formula  symmetry  functional  rms displacement at 298 K (Mg, a) [Å]  rms displacement at 298 K (Mg, b) [Å]  rms displacement at 298 K (Mg, c) [Å]  rms displacement at 298 K (Cd, a) [Å]  rms displacement at 298 K (Cd, b) [Å]  rms displacement at 298 K (Cd, c) [Å]
MgCdO2  Cm  DFT (r2SCAN)  0.085  0.085  0.088  0.104  0.101  0.095